{"formula": "LiCaN", "sg": "#62", "xc": "optB86b-vdW", "net magnetization [μ_B/atom]": 0.0}
{"formula": "Ag2InAlSe2S2", "sg": "#5", "xc": "r²SCAN", "net magnetization [μ_B/atom]": 0.0}
{"formula": "Sc3SbTe2", "sg": "#71", "xc": "r²SCAN", "net magnetization [μ_B/atom]": 0.0}
{"formula": "Th2Au3Al4Si2", "sg": "Cmmm", "xc": "r²SCAN", "net magnetization [μ_B/atom]": 0.0}
{"formula": "Sr2SiS4", "sg": "#11", "xc": "HSE", "net magnetization [μ_B/atom]": 0.0}
{"formula": "pyrochlore iron(III) fluoride", "xc": "r2SCAN+U", "net magnetization [μ_B/atom]": 0.0}
{"formula": "V7Pd", "sg": "Im-3m", "xc": "r²SCAN", "net magnetization [μ_B/atom]": 0.0}
{"formula": "Ru7B3", "sg": "#186", "xc": "r²SCAN", "net magnetization [μ_B/atom]": 0.0}
{"formula": "Ta4SiB", "sg": "P4/mcc", "xc": "r²SCAN", "net magnetization [μ_B/atom]": 0.0}
{"formula": "Sc2CoIn", "sg": "#225", "xc": "r²SCAN", "net magnetization [μ_B/atom]": 0.0}
{"formula": "cobalt orthosilicate", "sg": "#62", "xc": "r²SCAN", "remark": "the magnetic order is undecided", "net magnetization [μ_B/atom]": 0.0}
{"formula": "NbRh8", "sg": "#139", "xc": "r2SCAN+rVV10", "net magnetization [μ_B/atom]": 0.0}
{"formula": "RuIrO4", "sg": "#65", "xc": "r²SCAN", "net magnetization [μ_B/atom]": 0.0}
{"formula": "lead(IV) sulfide", "sg": "#186", "xc": "optB88-vdW", "net magnetization [μ_B/atom]": 0.0}
{"formula": "arsenic triselenide", "sg": "#166", "xc": "HSE06+D3", "net magnetization [μ_B/atom]": 0.0}
{"formula": "Zr3ZnO", "sg": "#74", "xc": "r²SCAN", "net magnetization [μ_B/atom]": 0.0}